Calculated properties

bare GaAs(111)A-(2×2), neutral Sn atom on Ga's site, A = 1.66 nm² per surface cell
functional: r²SCAN+rVV10
Bader charge of the Sn atom (in the top atomic layer): 0.55 e
Bader charge of the Sn atom (in the third atomic layer): 0.72 e
Bader charge of the Sn atom (in the fifth atomic layer): 0.83 e

galena (PbS) in Fm-3m, Sn on S's site
functional: r²SCAN+rVV10
Bader charge of the Sn atom (defect charge +4): 0.88 e
Bader charge of the Sn atom (defect charge -1): -0.51 e
Bader charge of the Sn atom (defect charge -2): -0.65 e

fluorinated rutile SnO2(110), with 9.3 F per nm², top Sn atom (originally bonded to 5 O and 1 F) carrying 4 HCOO (the surface has 4 F fewer), 1.29 nm² cell
functional: r²SCAN+rVV10
remark: a state may be metastable; sensitive to the slab's thickness
Bader charge of the Sn atom: 2.55 e
total Bader charge of the ligands: -2.46 e
outward displacement of the Sn atom: 2.47 Å
length of the Sn atom's shortest bond to the surface: 2.05 Å
number of the Sn atom's remaining bonds to the surface: 1

clean InN(0001)-2×2 with In adatoms, neutral Sn atom on In's site, 1.30 nm² cell
functional: r²SCAN+rVV10
remark: the polar slab has an unscreened field
Bader charge of the Sn atom (in an adatom's place): -0.06 e
Bader charge of the Sn atom (in the top atomic layer (a site that bears an adatom)): 1.18 e
Bader charge of the Sn atom (in the third atomic layer): 2.00 e
Bader charge of the Sn atom (in the fifth atomic layer): 1.98 e

MgZn3Se4 in P-43m, Sn on Zn's site, an ordered alloy
functional: DFT (r2SCAN)
Bader charge of the Sn atom (defect charge +2): 1.34 e
Bader charge of the Sn atom (defect charge +1): 1.07 e
Bader charge of the Sn atom (defect charge 0): 0.91 e

clean AlAs(110) surface, neutral Sn atom on Al's site, A = 1.36 nm² per surface cell
functional: r²SCAN+rVV10
Bader charge of the Sn atom (in the top atomic layer): 0.65 e
Bader charge of the Sn atom (in the second atomic layer): 0.78 e
Bader charge of the Sn atom (in the third atomic layer): 0.82 e
Bader charge of the Sn atom (in the fourth atomic layer): 0.84 e
Bader charge of the Sn atom (in the sixth atomic layer): 0.83 e